1. CaBi$_{2}$O$_{6}$ (P-31m): hybrid DFT (HSE06) cell parameter a 5.513 Å, unit-cell parameter c 5.045 Å, mass per unit volume 6.927 g/cm3, mean nearest-neighbour (NN) spacing 2.134 Å, mean interatomic distance between bismuth and its 6 nearest neighbouring atoms 2.097 Å
2. NiAl$_{3}$ (Pmmm), neutral nickel on the aluminum site (next to 10 Al and 2 Ni), 32-atom cell, Ni-rich: DFT (r2SCAN) (remark: doubtful) formation enthalpy -1.7 eV